Computed values

[transition-state theory on r²SCAN+rVV10] amorphous HfO2 surface with an OH density of 6.7 nm⁻², reaction acetone → C3H5O* + H* (as an enolate), 1.19 nm² cell, gas at 10 Pa (remark: this method missed its lab check on sticking probabilities; a by-product's leaving isn't counted; one patch of a glass that a learned potential made; the product can fall back, so it assumes a further step that takes 1 s; with estimated vibrations): log₁₀ of the net reaction rate per surface site (s⁻¹) at 150 °C, side reactions ignored = -8.4, log₁₀ of the net reaction rate per surface site (s⁻¹) at 250 °C, side reactions ignored = -9.7, log₁₀ of the net reaction rate per surface site (s⁻¹) at 350 °C, side reactions ignored = -10.6, log₁₀ of the net reaction rate per surface site (s⁻¹) at 450 °C, side reactions ignored = -11.3
[transition-state theory on optB88-vdW//r²SCAN+rVV10] bare Ru(0001), reaction HfCl4 → HfCl3* + Cl* at a full inhibitor layer of 1-hexene (bound by BuCHCH2 → C6H11* + ½ H2; 4.4 per nm²), less one molecule per cell,, 1.57 nm² cell, gas at 10 Pa (remark: not checked against measurements; from a constrained structure, not a true saddle; the inhibitors move aside, over an unknown barrier; the product can fall back, so it assumes a further step that takes 1 s; the top may be a constrained point on the way into the layer; with estimated vibrations): log₁₀ of the net reaction rate per surface site (s⁻¹) at 150 °C, side reactions ignored = -2.7, log₁₀ of the net reaction rate per surface site (s⁻¹) at 250 °C, side reactions ignored = -4.7, log₁₀ of the net reaction rate per surface site (s⁻¹) at 350 °C, side reactions ignored = -6.0